Formula  Symmetry  Case  Theory  Shortest Bi–O bond length, q = 0 [Å]  Bi off-site displacement, q = 0 [Å]  Shortest Bi–O bond length, q = -1 [Å]  Bi off-site displacement, q = -1 [Å]  Shortest Bi–O bond length, q = -2 [Å]  Bi off-site displacement, q = -2 [Å]
wurtzite BeO  P63mc  Bi on Be's site  r2SCAN meta-GGA  2.13  0.16  2.16  0.24  2.16  0.29